Within HSE06 on r2SCAN geometries, an O atom (bonded to 1 In and 2 Zn at 1.96 to 2.06 Å) in low-density non-crystalline InGaZnO$_{4}$ (mass density 5.53 g/cm³) (no defects, quench #5) (remark: such values missed their lab check; a learned potential made the glass; the sign means little, as η is near 1) is found to have a ¹⁷O QCC (C_Q) of -5.46 MHz.